gaseous Ga(py)I3 (from the crystal with space group P-1, 2 formula units per primitive cell) was studied in rev-vdW-DF2, where its lowest vibrational frequency in the harmonic approximation equals 7 cm^-1.
gaseous Zr2(thd)2(OiPr)6 (from the crystal with space group P-1, 1 formula unit per primitive cell, an ordered model of a disordered crystal) was studied in rev-vdW-DF2, where its lowest vibrational frequency in the harmonic approximation equals 10 cm^-1.